First-principles data

| formula | symmetry | case | method | remark | result |
|---|---|---|---|---|---|
| Ca₂Cu₃NiAs₄ | No. 115 | point defect Va_{As}⁰ (site 3 of 3), pure-element reservoirs, 30-atom supercell | HSE06 | doubtful: it includes the strain energy of another functional's geometry | defect formation energy 2.94 eV |
| Nb₈Ir | No. 69 | - | HSE06 | - | density of electronic states g(E) within roughly 0.2 eV on either side of the Fermi level 0.764 states/eV per atom |
| VNi₅ | - | (110)-oriented film, roughly 9 Å in thickness, a {311} face of the cubic parent, outermost nickel substituted with copper | PBEsol | - | average nearest-neighbor distance 2.382 Å; thickness d from the bottommost to the topmost atom 8.413 Å; distance from a substituent to the closest unsubstituted atom of the slab 2.422 Å |
| Y₆MoSb₂(10-10) surface | No. 189 | film thickness 14.0 Å | PET-MAD-S 1.6 (machine-learned potential) | - | E_surf 0.93 J/m² |
| Nb3Rh | Pm-3n | - | r2SCAN+rVV10 | - | density of electronic states g(E) within roughly 0.4 eV on either side of the Fermi level 0.818 states/eV per atom |
| YTaCo₄B₄ | No. 123 | - | r2SCAN+rVV10 | - | density of electronic states g(E) within roughly 0.4 eV on either side of the Fermi level 0.474 states/eV per atom |
| CoPd₅As | No. 123 | point defect Va_{Co}⁰, 28 atoms per supercell | r2SCAN | - | average displacement of first-nearest-neighbor atoms away from the defect site -0.003 Å; maximum atomic displacement in the host lattice 0.031 Å |
| Cu2ZnSnS4 | Pmn21 | I substituting for S (site 3 of 3), 1 in 16 | MACE-MPA-0 (machine-learned potential) | - | ΔE_sub 0.75 eV |
| Ti8Ta | I4/mmm | (110) surface, 12.2 Å film | vdW-DF-C09 | - | density of electronic states g(E) within roughly 0.2 eV on either side of the Fermi level 1.974 states/eV per atom |
| LaPtGa2Al | Imm2 | (100) surface, 12.8 Å film | PBEsol | - | work function 4.06 eV |
| Sc₄ZrCu₅(101) surface | No. 123 | film thickness 12.6 Å | HSE06 | - | calculated band gap 0.00 eV |
| La₃BiS₂(11-20) surface | No. 164 | film thickness 8.6 Å | HSE06 | - | calculated band gap 0.00 eV |
| Ba₂ZrSnO₆ | No. 123 | point defect Va_{O}⁰ (next to 2 Zr), pure-element reservoirs, 30-atom supercell | r2SCAN+D3(BJ)-ATM | doubtful: it includes the strain energy of another functional's geometry | defect formation energy 7.15 eV |
| PbSn₄Se₅(100) surface | No. 12 | film thickness 12.2 Å | PBEsol | doubtful: the cells may differ in a second way, such as a distortion that only some of them made, so their differences needn't come from the stated change | electron affinity 4.24 eV |
| Cs₂SnCl₂At₂ | No. 139 | - | r2SCAN | - | lattice parameter a 5.649 Å; unit-cell parameter c 19.39 Å |
| Zr₂NiP₂(10-10) surface | No. 194 | film thickness 6.5 Å | HSE06 | - | work function 3.90 eV |
| YCuSi | P-6m2 | (11-20) surface, 8.1 Å film | HSE06 | doubtful: it includes the strain energy of another functional's geometry | E_surf 1.57 J/m² |
| NaSO₂Br | No. 11 | - | PBEsol | - | formation energy from the elements -1.34 eV/atom |
| SnGeTe₃ | No. 46 | - | HSE06 | - | density of electronic states g(E) within roughly 0.2 eV on either side of the Fermi level 0.322 states/eV per atom |
| MnBiS₂Cl(010) surface | No. 62 | film thickness 7.7 Å | r2SCAN | not the ground state | E_surf 0.39 J/m² |
| Pd10Au2InBi3 | Pmmm | - | r2SCAN | - | Bi–neighbour distance averaged over the 12 closest atoms 2.927 Å |
| Ti₂Ir(100) surface | No. 139 | film thickness 7.6 Å | LDA | doubtful: it includes the strain energy of another functional's geometry | E_surf 3.30 J/m² |
| Zr₄VCN₄ | No. 8 | point defect Hf_{Zr} (site 4 of 4), 1 out of 12 | OFR2 | doubtful: it includes the strain energy of another functional's geometry | ΔE_sub -0.03 eV |
| Ba₂CaSeO₆ | No. 225 | point defect Sb_{Ca}, 1 out of 4 | r2SCAN | doubtful: the moment doesn't fit the electron count, so bands are partly filled on this k-mesh | net μ_spin per cell 0.556 μB; maximum atom-resolved spin moment 0.035 μB |